ωB97M-V/C-PCM//B3LYP-D4 with no outer waters gives the aqueous equilibrium [Cu(C3H2O4)(H2O)2]⁻ + C3H2O4²⁻ ⇌ [Cu(C3H2O4)2(H2O)]³⁻ + H2O (ligand, in any protonation state: malonate) (remark: the same calculation in ωB97M-V/SMD missed its lab check) a base-10 logarithm of the binding constant K at 25 °C of 6.1.
HSE predicts that interstitial F in a non-crystalline In-Ga-Zn mixed oxide (In:Ga:Zn = 10:1:1 by moles of metal) (Fermi level at the conduction band edge, relative to ½F2) (remark: a learned potential made the glass; not checked against measurements) has a site-to-site standard deviation of the formation energy in charge state -1 of 0.34 eV.
ωB97X-D3(BJ) gives the precursor complex for gas-phase conversion of CH3CH2OH and Si(NH2)(OSiH3)3 into NH3 and Si(OSiH3)3(OCH2CH3) (singlet; second reactant: a molecular model of an amino group on oxide; surface modeled: silicon oxynitride) a H-O bond length (bond that breaks during the reaction) of 0.97 Å, a Mayer bond order for the hydrogen–oxygen bond that undergoes cleavage in the reaction of 0.92, a Si-N bond length (bond that breaks during the reaction) of 1.73 Å, a Mayer bond order for the silicon–nitrogen bond that undergoes cleavage in the reaction of 1.21, a r_H–N (bond formed during the reaction) of 2.02 Å and a bond order (Mayer) of the H–N bond formed on going from reactants to products of 0.05.
r²SCAN gives a free-standing [110] nanowire (d = 1.02 nm) of Ni1 Si2 (space group Fm-3m, #225) (24 atoms/cell, cell formula Ni8Si16) (remark: this method missed its lab check on elements' work functions) a workfunction ϕ of 4.82 eV.
harmonic transition-state theory on RPBE//rev-vdW-DF2 predicts that dissociation of adsorbed O2 into 2 adsorbed O atoms on Rh(211) at an O precoverage of 16.9 nm⁻² (surface cell area 1.07 nm²) (remark: the layer has a lower arrangement that the search missed; the surface itself rearranges; may include a further rebuilding of the surface; the layer is metastable; any barrier to entering the layer is left out) has a log10 of the unblocked reaction probability per gas-surface encounter at 300 °C (no blocking by the layer) of -7.0.
DD-r²SCAN gives a germanium–vacancy defect pair (Ge_Si–V_N) in β-Si3N4 (at the N site with 3 Si neighbors (average distance 1.73 Å), spin moment 0 μB in the +1 charge state and 1 μB in the 0 charge state, with the +1 charge state in a metastable structure) (remark: such values missed their lab check) an emission linewidth at 0 K for electron capture by the +1 charge state of 0.61 eV and a PL FWHM (0 K, hole capture, initial charge 0) of 0.55 eV.
r²SCAN gives N on O's site in amorphous In-Ga-Zn oxide (In:Ga:Zn = 2:1:1) (remark: a learned potential made the glass; not checked against measurements, and a related check on crystals missed) a standard deviation of the (+1/-1) charge transition level over sites of 0.22 eV and a site-to-site standard deviation of the charge transition level ε(+1/-1) relative to the VBM of 0.22 eV.
ωB97X-D3(BJ) gives gaseous ZrCl3(O2CH)⁻ (doublet, anion of: trichloro(formato)zirconium) a Zr Hirshfeld charge of 0.41 e, a minimum Hirshfeld charge on a single Cl atom of -0.36 e, a maximum Cl partial atomic charge (Hirshfeld) of -0.33 e, a Hirshfeld charge on the formato ligand of -0.39 e, a Hirshfeld Nα − Nβ for the Zr atom of 0.80 and a minimum Hirshfeld spin population on any Cl atom of 0.02.